Calculated properties

the Mn-Pt-Ni compound MnPtNi2 (Pmm2) was studied in SevenNet-0 (machine-learned potential), where its cell volume per atom equals 12.5 Å³/atom.
LaMnO3 (Pnma) (-1.6% biaxial strain in the (001) plane) was studied in SevenNet-l3i5 (machine-learned potential), where its E_strain equals 3.704 meV/atom and its average in-plane stress (tensile positive) equals -2.915 GPa.